First-principles data

crystal, symmetry, case, method, result
WTe2, -, "freestanding sheet, +1.6% uniaxial strain in its plane, at right angles to a shortest lattice vector, other dimensions held", Stillinger-Weber (force field), "energy relative to the unstrained cell 2.512 meV/atom; uniaxial stress, positive in tension 1.352 N/m"
BaTeF6, "Fdd2, No. 43", -1% uniaxial strain along [010], DFT (PBEsol), "energy relative to the unstrained cell 0.516 meV/atom; uniaxial stress, positive in tension -0.704 GPa"
MoSSe, -, "freestanding sheet, +2% biaxial strain in its plane", DFT (PBE), "energy relative to the unstrained cell 10.25 meV/atom; mean in-plane stress, positive in tension 2.742 N/m"
C, -, "sheet, -0.5% biaxial strain in its plane", TPSS, "energy relative to the unstrained cell 2.051 meV/atom; mean in-plane stress, positive in tension -2.128 N/m"